We ran DFT-PBEsol on the (001) face of tetragonal WSi2 (d_slab = 7.8 Å) and found that its specific surface energy is 2.75 J/m².
When the (11-20) surface of wurtzite InSb in P63mc (6.9 Å film) is calculated with revTPSS (remark: doubtful: it includes the strain energy of another functional's geometry), the specific surface energy is 0.35 J/m².